{"formula": "reaction Rh(acac)3* → Rh(acac)2* + acac* on Rh(111) precovered with 1.3 acac per nm²", "case": "1.57 nm² cell, acac: acetylacetonate", "xc": "rev-vdW-DF2", "remark": "this method missed its lab check on clean surfaces' barriers; DFT didn't follow the whole path; further bonds break past the saddle", "forward activation barrier from the adsorbed reactant [eV]": 1.89}
{"formula": "formation of C2H5* and I* from CH3CH2I* on the Ir(111) slab with Cp preadsorbed at a surface density of 1.9 nm⁻²", "case": "in-plane cell area 1.61 nm²", "xc": "rev-vdW-DF2", "remark": "this method missed its lab check on clean surfaces' barriers; the layer has a lower arrangement that the search missed; further bonds break past the saddle", "forward activation barrier from the adsorbed reactant [eV]": 0.30, "reverse barrier height, Eb,rev, from products at infinite separation on the surface [eV]": 1.63}